First-principles data

[RPBE] interstitial Cu at the (11-22) twin boundary in TaN with the WC structure, solute concentration at the boundary of 1 atom/0.84 nm² (remark: not checked against measurements): Δ(2γ_int) per solute atom in the Rice-Wang model, solute at its most stable site on either fracture surface (negative = embrittling) = 0.01 eV
[RPBE//rev-vdW-DF2] decomposition of adsorbed CH3OH to adsorbed CH3 and adsorbed OH on Ir(211) with 12.8 preadsorbed F atoms per nm², lateral cell area: 1.09 nm² (remark: the barrier may be far too high, as the path may not begin at the reactant's lowest pose; any barrier to entering the layer is left out): transition-state energy referenced to the vapour-phase reactant = 1.27 eV
[optB86b-vdW] AbC AbC-stacked PtSSe/PtS2 heterobilayer with PtSSe on top, ordered Se-Pt-S from the bottom, stacking written from the bottom layer up, anion sites capitalized, lattice mismatch fully accommodated by strain (remark: not checked against measurements): absolute VBM position (referenced to the vacuum above) = -6.162 eV, E_CBM w.r.t. the vacuum above the top surface = -5.356 eV
[PBEsol on rescaled r2SCAN geometries] orthorhombic HfSi2 [Cmcm], unsupported nanowire of diameter 0.41 nm with its axis along [001], made, 3 atoms per unit cell, composition HfSi2 (remark: not checked against measurements): E − E_bulk per atom at 0 K = 2.406 eV atom⁻¹, (E − E_bulk)/A at 0 K (A the nominal surface area) = 2.48 J/m2
[HSE06 ΔSCF on r2SCAN+rVV10 geometries] unterminated 4H-SiC(11-20) surface, surface Si atom (bonded to 3 C, and to O of the adsorbate; level with the adsorbate-free surface's top heavy atom; one of 2 alike) beside reacted acetylacetone (enol) (split into C5H7O2 (on C and Si) and H (on C)), areal coverage of 0.93 per square nanometer (remark: other products may be lower): Si 2p3/2 binding energy (referenced to the vacuum level of the adsorbate-free surface, calibrated to one measured line) = 105.46 eV, Si 2p3/2 binding energy shift relative to the substrate peak = -0.11 eV
[hybrid DFT (HSE06)] monoclinic GaInO4Zn [P2/m], W–vacancy defect pair (W_In–V_In), Ga and Zn ordered in rows, charge -1, spin 1/2, on the In site with 6 O at a mean 2.19 Å and the In site with 6 O at a mean 2.19 Å, about C1 symmetry, nucleus: Zn with 4 O at 1.96 to 2.03 Å, 3.58 Å from the atom with the most spin (remark: sensitive to the k-mesh; the isotropic part lacks core polarization): isotropic hyperfine coupling constant of ⁶⁷Zn = 5.04 MHz, axial hyperfine parameter b(⁶⁷Zn) (where A∥ = a + 2b) = 0.30 MHz
[hybrid DFT (HSE06)] near-interfacial arsenic vacancy in the Al2O3/In0.5Ga0.5As(110) system, site 7.1 Å inside In0.5Ga0.5As from interface 1, where the upper (110) face of In0.5Ga0.5As meets Al2O3, with 2 Ga and 2 In nearest neighbours (remark: one site in one model; one charge is only metastable; this method missed its lab check): total mass-weighted displacement, +1/0 = 7.8 amu^½ Å
[DFT (r2SCAN)] In-Zn-O in the amorphous phase (In:Zn at. ratio 1:3), O atom (bonded to 4 Zn; 2.65 Å from the defect) at an O vacancy with one H 3.9 Å away (charge -1; as H on metal; the missing O was bonded to 1 In and 3 Zn; the metals nearest to the vacant site are Zn at 1.5 Å, Zn at 1.7 Å, Zn at 1.8 Å, Zn at 2.6 Å and Zn at 2.9 Å) (remark: not checked against measurements; a learned potential made the glass; metals trap two of the electrons, and in HSE06 such forms are almost never as stable as charge +1; without the cell's charged background, about 0.2 eV higher per unit of positive charge; with the core hole its sign may differ): ΔEB(O 1s, initial state) with respect to the pristine-film O average = 0.29 eV, initial-state O 1s core-level binding energy shift relative to the same atom in the defect-free structure = 0.35 eV
[hybrid DFT (HSE06)] C-type O3Y2, Hf–vacancy defect pair (Hf_Y–V_O), charge 0, spin 1/2, on the Y site with 6 O at a mean 2.28 Å, about C1 symmetry, nucleus: Y with 5 O at 2.24 to 2.35 Å, with the most spin (remark: hardly checked against measurements for such a metal; the orbital term is left out, and may be large; the isotropic part lacks core polarization): ⁸⁹Y hyperfine A-tensor eigenvalue of smallest magnitude = -19.8 MHz, ⁸⁹Y hyperfine A-tensor eigenvalue of second-largest magnitude = -23.1 MHz, yttrium-89 principal hyperfine coupling of greatest magnitude = -34.0 MHz
[r2SCAN+rVV10] a free-standing (111) film of 5 cation layers cut from rhombohedral (R3) HfO2, indexed on a 5.1 × 5.1 × 5.1 Å cell, with 2 × (O replaced by NH) on each face per 44 Å² cell, faces named by its polarization as cut (remark: not checked against measurements): parent-crystal ΔE vs. bulk monoclinic (P21/c) = 189.1 meV per cation
[rev-vdW-DF2] α-cristobalite SiO2(101) with 4.9 single silanols per nm², band of the Mo-S stretch of SH bonded to Mo (mixed with the Mo-Cl stretch of Cl bonded to Mo; one mode per cell) at the reacting site after the step O-MoCl4* + H2S → O-MoCl3(SH)* + HCl (earlier: MoCl5 binds at O-H and loses Cl as HCl), 1.6 nm² cell (remark: such values missed their lab check in r2SCAN+rVV10; the product may have lower forms): harmonic frequency ω = 416 cm⁻¹
[CCSD(T)//ωB97X-D3(BJ)] the gas-phase dissociative ionization e⁻ + ZrCl4(CO) → ZrCl3(CO)⁺ + Cl + 2 e⁻ (remark: not checked against measurements): thermochemical threshold Eth(0 K) = 11.73 eV
[PBEsol with a finer k-mesh on r2SCAN+rVV10 geometries] a shorted capacitor of wurtzite Al0.67Sc0.33N (0001) between Mo(110) electrodes, 8 cation planes thick, ordered alloy with zigzag chains of the rarer cation, at -1% biaxial strain, bcc Mo strained to fit the film, abrupt single-domain model (remark: the same calculation in r2SCAN+rVV10 missed its lab check; the electrode is strained by up to 5.3%; includes any change in the interface's bonding): n-type Schottky barrier for P away from the electrode relative to P toward it = 0.07 eV
[r2SCAN molecular dynamics] wurtzite-phase ZnO (10-10), bare prior to replacing O with 2 Cl (4.5 per square nanometre), recoil ejection of ZnCl from the surface, outward-normal kick to the whole ZnCl group incl. shared ligands, 1 Zn-O, 2 Zn-Cl and 1 Cl-Zn bonds to the surface, Zn 1.23 Å below the highest atom, 1.34 nm² cell, 0 K, one trajectory, 9.182 eV recoil (remark: may be off, as the trajectory didn't conserve energy well): change in potential energy ΔU at t = 108.59 fs = 4.43 eV, change in potential energy ΔU at t = 135.1 fs = 4.17 eV, change in potential energy ΔU at t = 186.58 fs = 5.00 eV, change in potential energy ΔU at t = 240.42 fs = 5.25 eV, change in potential energy ΔU at t = 303.41 fs = 5.71 eV
[RPBE on r2SCAN+rVV10 geometries] a shorted capacitor of polar (Pca21) Hf0.5Zr0.5O2 (001) between Ti-ended TiN(111) electrodes, 8 cation planes thick, ordered alloy, rock-salt TiN strained to fit the film, abrupt single-domain model, polarization counted from cubic fluorite, with Nb in place of the metal of the electrode's first plane at its top interface (remark: not checked against measurements): ferroelectric modulation of the two-interface mean electron barrier (P↑ minus P↓) = 0.67 eV, ΔE (Pup state minus P_down state) = -0.51 J/m2
[ωB97M-V//ωB97X-D3(BJ)] gaseous Mn(CO)2(PF3), name: dicarbonyl(trifluorophosphine)manganese (remark: not checked against measurements; a ground state's spin is unsure; spin-contaminated): adiabatic electron affinity = 1.39 eV